Simulation summary

A15 Nb3Al [Pm-3n], (310) surface | GGA-PBEsol | E_vac − E_F: 4.12 eV